Calculated properties

Q: What does optB88-vdW give for a neutral Ge vacancy (site 1 of 5) in Ge4Si (I-4m2) (50-atom cell, Si-rich) (remark: doubtful: it includes the strain energy of another functional's geometry)?
A: The formation energy is 2.93 eV.

Q: What does PET-MAD-S 1.6 (machine-learned potential) give for monoclinic GeSi3C3Sn (Cm, no. 8)?
A: The volume is 13.8 Å³ per atom.